Computed values

Within r²SCAN+SOC, Mo substituting for Ti (site 3 of 4) in Ti4Nb3VN8 [Cm] (1 in 12) is found to have an energy of substitution of 3.35 eV.

The Hf_Sn defect in stannite-type copper zinc tin sulfide (1 in every 4 substituted) was studied in r²SCAN+SOC (remark: doubtful: it includes the strain energy of another functional's geometry), where its energy of substitution equals -3.00 eV.

The (100) surface plane of Sn2La4O [I4/mmm] (7.2 Å thick) was studied in HSE06, where its mean density of states in a window of roughly ±0.2 eV centred on E_F equals 0.963 states/eV per atom.

A neutral H interstitial in Ca3La2 [R-3m] (35-atom cell) was studied in LDA, where its mean density of states in a window of roughly ±0.4 eV centred on E_F equals 1.305 states/eV per atom.

The (100) surface plane of CuAgLaGe2 [I-4m2] (4.3 Å thick) was studied in LDA, where its mean density of states in a window of roughly ±0.2 eV centred on E_F equals 0.509 states/eV per atom.

Within PBEsol, the V_N× defect (next to 2 Al, 1 Ga and 1 In) in Al4GaIn3N8 [P-4] (vs. pure elements, 32 atoms/cell) is found to have a formation enthalpy of 3.62 eV.

Within r²SCAN, Ga5AlP2As4 [C2/m] is found to have a formation enthalpy of -0.07 eV per atom.

The Pd_Ru defect in Al4NiCo2Ru [P4/mmm] (1 in every 4 substituted) was studied in PBEsol, where its energy of substitution equals -0.43 eV.

Within r²SCAN, the B_C defect (site 2 of 2) in β-niobium subcarbide [P-31m] (1 in every 9 substituted) is found to have a unit-cell edge length a of 5.444 Å, a c-axis lattice parameter of 4.960 Å, a mean dopant–neighbour distance over the 6 closest atoms of 2.230 Å and a change in cell volume per atom of 0.738 %.

Within PBEsol, Sn2In6Au7 [R3] is found to have a mean density of states in a window of roughly ±0.4 eV centred on E_F of 0.380 states/eV per atom.

Within HSE06, the V_O× defect in InPO4 (indium(III) phosphate) [I4_1/amd] (vs. pure elements, 36 atoms/cell) (remark: doubtful: it includes the strain energy of another functional's geometry) is found to have a formation enthalpy of 4.57 eV.

Within HSE06, Sn3Ge2Si [I-4m2] is found to have a computed E_gap of 0.32 eV.